Rh2IrAl3 (P4/mmm), 193Ir Mössbauer spectrum | r2SCAN | Ir Mössbauer shift δ (w.r.t. Ir metal) -0.50 mm/s
orthorhombic Y<sub>2</sub>Fe<sub>2</sub>Rh<sub>2</sub>IrB<sub>4</sub> (Fmmm, orthorhombic), Mössbauer hyperfine parameters of 193Ir | r2SCAN | Ir Mössbauer shift δ (w.r.t. Ir metal) 0.76 mm/s
cubic V<sub>2</sub>MnIr (F-43m, cubic), Mössbauer hyperfine parameters of 193Ir | r2SCAN | Ir Mössbauer shift δ (w.r.t. Ir metal) 1.45 mm/s | iridium quadrupole splitting Δ 0.00 mm/s
tetragonal Ir<sub>2</sub>ZrGa (I4/mmm, tetragonal), Mössbauer hyperfine parameters of 193Ir | r2SCAN | Ir Mössbauer shift δ (w.r.t. Ir metal) -0.01 mm/s
monoclinic Zn<sub>2</sub>NiIrO<sub>6</sub> (P2<sub>1</sub>/c, monoclinic), Mössbauer hyperfine parameters of 193Ir | r2SCAN | Ir Mössbauer shift δ (w.r.t. Ir metal) 0.52 mm/s
tetragonal FeIrPd (P4/nmm, tetragonal), Mössbauer hyperfine parameters of 193Ir | r2SCAN | Ir Mössbauer shift δ (w.r.t. Ir metal) 0.26 mm/s
Sc3IrIn3Si2 (P-62m), 193Ir Mössbauer spectrum | r2SCAN | Ir Mössbauer shift δ (w.r.t. Ir metal) 0.18 mm/s
Ti2Rh5Ir (Pbam), 193Ir Mössbauer spectrum | r2SCAN | Ir Mössbauer shift δ (w.r.t. Ir metal) 1.17 mm/s
monoclinic Cr<sub>2</sub>IrTe<sub>6</sub> (C2/m, monoclinic), Mössbauer hyperfine parameters of 193Ir | r2SCAN+rVV10 | Ir Mössbauer shift δ (w.r.t. Ir metal) -0.58 mm/s
HfIrPdIn (F-43m), 193Ir Mössbauer spectrum | r2SCAN | Ir Mössbauer shift δ (w.r.t. Ir metal) 0.74 mm/s | iridium quadrupole splitting Δ 0.00 mm/s
cubic ScHfIrPd (F-43m, cubic), Mössbauer hyperfine parameters of 193Ir | r2SCAN | Ir Mössbauer shift δ (w.r.t. Ir metal) 2.14 mm/s | iridium quadrupole splitting Δ 0.00 mm/s
tetragonal LaIrPtAl<sub>2</sub> (P4/nmm, tetragonal), Mössbauer hyperfine parameters of 193Ir | r2SCAN | Ir Mössbauer shift δ (w.r.t. Ir metal) 0.52 mm/s
orthorhombic La<sub>5</sub>IrGe<sub>2</sub> (Pnma, orthorhombic), Mössbauer hyperfine parameters of 193Ir | r2SCAN | Ir Mössbauer shift δ (w.r.t. Ir metal) 3.04 mm/s
Ba3Ir2Ga4 (C2/m), 193Ir Mössbauer spectrum | r2SCAN | Ir Mössbauer shift δ (w.r.t. Ir metal) 0.36 mm/s
La3IrS2 (I4/mmm), 193Ir Mössbauer spectrum | r2SCAN+rVV10 | Ir Mössbauer shift δ (w.r.t. Ir metal) 3.68 mm/s
Ba6IrF (R-3), 193Ir Mössbauer spectrum | r2SCAN | Ir Mössbauer shift δ (w.r.t. Ir metal) 3.15 mm/s